Computed values

Compound; Space group; Case; Functional; Remark; Result
Al₄Se₃S₂; C2/m; -; AM05; doubtful: it includes the strain energy of another functional's geometry; formation enthalpy -0.69 eV/atom
Ca2LaTaO6; R-3; Mo substituting for Ta, 1 in 7; r2SCAN; -; "net spin magnetization integrated over the cell 1 Bohr magnetons; maximum local spin moment 0.578 Bohr magnetons"
TaPd; P4/nmm; (100) surface, 6.6 Å film; PBEsol; -; electronic DOS in a window of about ±0.2 eV centered on the Fermi energy 1.293 states/eV per atom
CdZn3S4; P-4m2; Sb substituting for Zn (site 1 of 2), 1 in 12; r2SCAN; -; "net spin magnetization integrated over the cell 1 Bohr magnetons; maximum local spin moment 0.299 Bohr magnetons"
RuTa₈; I4/mmm; (110) face, t_film = 13.8 Å; r2SCAN; -; electronic DOS in a window of about ±0.2 eV centered on the Fermi energy 0.944 states/eV per atom
Al₂In₃PSb₄; R3m; Sn on the Sb site (site 2 of 4), 1 of 16 replaced; r2SCAN; doubtful: the moment doesn't fit the electron count, so bands are partly filled on this k-mesh; calculated energy of the lowest unoccupied state relative to the highest occupied state 0.000 eV
Rh₂YB₂C; -; (100)-cut slab, roughly 8 angstroms thick; PBEsol; -; electronic DOS in a window of about ±0.2 eV centered on the Fermi energy 0.357 states/eV per atom
FeCo5; P-62m; (10-10) surface, 11.1 Å film; PBEsol; -; calculated band gap E_g 0.00 eV
AlPtMo₆; P4̄m2; neutral interstitial O atom, 32-atom supercell, referenced to the pure elements; r2SCAN; -; E_form 0.10 eV
Ir₃Ca₅O₁₂; P6̄2m; Cl on the O site (4-fold site), 1 of 24 replaced; r²SCAN-L; -; electronic DOS in a window of about ±0.4 eV centered on the Fermi energy 0.535 states/eV per atom
Cu₉AgAl₂Ni₃; Cm; -; PBEsol; -; V/N 11.9 Å³ per atom
CoZr₃Si₃; C2/m; Hf on the Zr site (7-fold site), 1 of 18 replaced; r2SCAN; -; "lattice parameter a 9.944 angstrom; b 3.840 angstrom; unit-cell parameter c 12.81 angstrom; average distance from the impurity site to the 7 nearest atoms 2.813 angstrom; ΔV/V (per-atom volumes) -0.209 %"
NbMo₂TiTe₃Se₅; Pm; -; optB88-vdW; -; electronic DOS in a window of about ±0.4 eV centered on the Fermi energy 0.664 states/eV per atom
VWO₄; Pmn2₁; -; PBEsol; -; net spin moment 0.25 μ_B/atom
In₂MgGeO₆; R3; neutral In-site vacancy (site 2 of 2), 40-atom supercell, referenced to the pure elements; r2SCAN; -; E_form 9.29 eV
Ni₄Pt₅; C2/m; -; PBEsol; -; bulk elastic modulus 253 GPa
In₅CoHf; P4/mmm; Cd on the In site (12-fold site), 1 of 20 replaced; LDA; -; electronic DOS in a window of about ±0.4 eV centered on the Fermi energy 0.471 states/eV per atom
SnSi₃C₂Ge₂; C2; neutral Sn-site vacancy, 32-atom supercell, referenced to the pure elements; PET-OMat-S (machine-learned potential); -; E_form 1.73 eV
Pt₃SrSi₂; P6/mmm; Sn on the Si site, 1 of 12 replaced; r²SCAN+rVV10+SOC; -; electronic DOS in a window of about ±0.4 eV centered on the Fermi energy 0.450 states/eV per atom
Ga₂Se₅; C2/m; free-standing 2D crystal, 2-layer-thick film; r²SCAN+D4; -; electron affinity 3.89 eV
Ti2Mo2AlC3; P3m1; N substituting for C (site 6 of 6), 5.56% N; HSE06; -; electronic DOS in a window of about ±0.4 eV centered on the Fermi energy 0.322 states/eV per atom
ZnTlLiSe₂; C2/m; -; PBEsol; -; "hole eff. mass (directional harmonic avg.) 0.893 m0; G_H 14.67 GPa; Hill-averaged Young's modulus 37.23 GPa; ν_VRH 0.269; longitudinal sound velocity v_l (polycrystalline) 2.727 km/s"
PtRu₆Ta₅; C2/m; neutral Ru-site vacancy (next to 1 Pt, 5 Ru and 7 Ta), supercell of 24 atoms; MS0; -; electronic DOS in a window of about ±0.4 eV centered on the Fermi energy 0.583 states/eV per atom
Al₄InY₅; P4/mmm; (110) face, t_film = 7.6 Å; PBEsol; -; workfunction 3.70 eV